First-principles data

| Crystal | Symmetry | Method | Width of hyperbolic range [eV] | Mean interband ε2 from 800 to 2500 nm |
|---|---|---|---|---|
| Ga4Ag8Y | I4/mmm | DFT-r2SCAN | 0.00 | 49 |